DFT results

Crystal  Space group  Theory  Electron effective mass [m_e]
Mg$_2$HgZn$_2$Se$_5$  I$\bar{4}$m2  r2SCAN-L  0.15